Simulation summary

Compound  Case  Functional  Remark  Fraction of the bulk out-of-plane polarization retained at the center of the film [%]
a shorted capacitor of polar (Pca21) Hf0.5Zr0.5O2 (111) between Ir(111) electrodes  6 cation planes thick, ordered alloy, fcc Ir strained to fit the film, abrupt single-domain model, polarization counted from cubic fluorite, with 1/2 F added for each outermost cation at its top interface, polarized away from the top interface  r2SCAN+rVV10  not checked against measurements  95
RuO2/o-Hf0.5Zr0.5O2/RuO2 stack in short circuit ((001)-oriented Pca2_1 film, O-terminated (100) electrodes)  8 cation planes thick, ordered alloy, rutile RuO2 strained to fit the film, abrupt single-domain model, polarization counted from cubic fluorite, with 1/2 O removed and 1/2 F added for each outermost cation at its top interface, polarized away from the top interface  r2SCAN+rVV10  not checked against measurements  76
a shorted capacitor of wurtzite AlN (0001) between Ni(001) electrodes  8 cation planes thick, fcc Ni strained to fit the film, abrupt single-domain model  r2SCAN+rVV10  not checked against measurements; the electrode is strained by up to 5.8%  100